{"compound": "LaTi2Rh2", "space_group": "I4/mmm", "method": "BEEF-vdW", "N(E) within ~0.4 eV of E_F [states/eV per atom]": 0.945}
{"compound": "Mg15Co", "space_group": "P-6m2", "system": "lithium dopant on a magnesium site (site 5 of 5), 1/45 substitution", "method": "DFT-PBEsol", "remark": "doubtful", "total spin magnetic moment of the cell [μ_B]": 2.751}
{"compound": "Ti5NbC2", "space_group": "Pm", "method": "PET-MAD-S 1.6 (machine-learned potential)", "formation energy from the elements [eV per atom]": -0.48}
{"compound": "BaAl2Te4 (101) surface", "space_group": "P4/nbm", "system": "7.8 Å thick film", "method": "DFT-HSE06", "conduction band minimum below the vacuum level [eV]": 3.11}